HSE06 gives a regular As-As bond with added 2 F near the interface of Al₂O₃ on As-terminated In₀.₅Ga₀.₅As(001) (1.2 Å below the upper Al₂O₃/As-terminated In₀.₅Ga₀.₅As(001) interface (interface 1), in the In₀.₅Ga₀.₅As) (remark: one site in one model; a metastable level; the passivant doesn't stay bonded at the defect; the defect moves or rebonds away from this site; includes a wider rearrangement of the stack; this method missed its lab check) a transition level above valence band of In0.5Ga0.5As (-1/-2) of 0.37 eV.